Computed values

According to r2SCAN, a random mixed crystal of Ga₀.₈₇₅Mo₀.₁₂₅P (F-43m) has a volume of 20.4 Å³ per atom.
At the HSE06 level, rhombohedral Y₂GeBr₂ (R-3m) shows a calculated layer band gap of 0.59 eV.
According to HSE06, the (10-10) surface plane of lead chlorapatite (Pb₅(PO₄)₃Cl) (terminated by Pb over O, from the bulk band edges) has an electron affinity of 2.23 eV.
According to r2SCAN with HSE06 band edges, the H interstitial (Hᵢ) in rutile hafnium(IV) oxide (P4₂/mnm) has a transition level above valence band (+1/-1) of 4.02 eV and a transition level below conduction band (+1/-1) of 1.62 eV.
At the r2SCAN with HSE06 band edges level, Ti on Nb's site in NbO(AsO4) (P4/n) (remark: further charges may be stable) shows a zero phonon line (electron capture at charge 0) of 3.35 eV, a relaxation energy (electron capture at charge 0) of 1.56 eV, a mean phonon energy (electron capture at charge 0) of 61 meV, a lower bound on the Huang Rhys factor (electron capture at charge 0) of 25.5, a classical barrier to nonradiative capture (electron capture at charge 0) of 0.52 eV and an emission peak if radiative (electron capture at charge 0) of 1.79 eV.
At the r2SCAN level, the (001) surface of CsUVO6 (P21/c) (ending in O over O and U, from the bulk band edges) shows an ionization energy of 6.30 eV.
At the HSE06 level, a vanadium-on-Cu substitution in monoclinic CuBeGaSe₃ (Cm) shows a transition level above valence band (+1/0) of 1.44 eV and a transition level below conduction band (+1/0) of 0.35 eV.
At the r2SCAN level, the (10-10) surface of Zr5Sn3P (P63/mcm) (ending in Sn over Zr) shows a surface energy of 1.58 J/m².